First-principles data

Q: What does r2SCAN meta-GGA give for HfMo4N6Zr [P312, #149] (+0.5% biaxial strain parallel to (0001))?
A: The electronic density of states near the Fermi level (within about 0.4 eV) is 0.302 states/eV per atom, the strain energy is 1.012 meV/atom and the mean in-plane stress (negative in compression) is 2.965 GPa.

Task: estimate the rev-vdW-DF2 result for CdGe2Se4Zn [P4mm, #99] (under 3 GPa pressure).
Answer: electronic density of states near the Fermi level (within about 0.4 eV) 0.317 states/eV per atom

Task: estimate the DFT (PBEsol) result for Hf3Si8Zr [Cm, #8] (at the lattice parameters of ZrTi3Si8).
Answer: electronic density of states near the Fermi level (within about 0.4 eV) 0.216 states/eV per atom

Q: What does DFT (PBEsol) give for VMnAlC [P3m1] (P3m1 order with 17% unlike pairs)?
A: The electronic density of states near the Fermi level (within about 0.4 eV) is 0.660 states/eV per atom, the spin polarisation near the Fermi level is 1.12 % and the maximum atom-resolved spin moment is 2.172 Bohr magnetons.

Task: estimate the r2SCAN meta-GGA result for O4TaW [P-421m, #113] (uniaxially strained by -3% along [100]).
Answer: electronic density of states near the Fermi level (within about 0.4 eV) 0.335 states/eV per atom, strain energy 5.466 meV/atom and applied uniaxial stress (σ > 0 for tension) -4.694 GPa

Q: What does DFT (PBE) give for B3NSb2 [P3m1, #156]?
A: The electronic density of states near the Fermi level (within about 0.4 eV) is 0.179 states/eV per atom.

Task: estimate the r2SCAN meta-GGA result for HfSi4Ti3 [Pmn21, #31] (Pmn21-type order, 40% pairs of dissimilar atoms).
Answer: electronic density of states near the Fermi level (within about 0.4 eV) 0.352 states/eV per atom and energy difference ΔE with respect to the P21/m arrangement having 30% dissimilar-atom pairs -0.787 meV/atom

Task: estimate the rev-vdW-DF2 result for NbO4Ta [Pmmm, #47] (uniaxially strained by +1% along [010]).
Answer: electronic density of states near the Fermi level (within about 0.4 eV) 0.405 states/eV per atom

Task: estimate the r2SCAN meta-GGA result for Fe2GeMn [R-3m, #166].
Answer: electronic density of states near the Fermi level (within about 0.4 eV) 0.854 states/eV per atom, spin polarisation near the Fermi level -27.12 % and maximum atom-resolved spin moment 3.265 Bohr magnetons

Q: What does r2SCAN meta-GGA give for N2NbTa [Imm2, #44]?
A: The electronic density of states near the Fermi level (within about 0.4 eV) is 0.077 states/eV per atom and the energy difference ΔE with respect to the P-6m2 arrangement having 25% dissimilar-atom pairs is 0.934 meV/atom.

Q: What does DFT (PBE) give for BaMnZn2 [P4/mmm, #123] (AFM, alternating (110) planes)?
A: The electronic density of states near the Fermi level (within about 0.4 eV) is 0.899 states/eV per atom, the maximum atom-resolved spin moment is 3.621 Bohr magnetons and the E − E_FM (FM-initialized reference) is 151.2 meV per Mn atom.

Task: estimate the PW91 result for Co8NbTi3 [P-4m2, #115] (uniaxially strained by +2% along [110]).
Answer: electronic density of states near the Fermi level (within about 0.4 eV) 1.426 states/eV per atom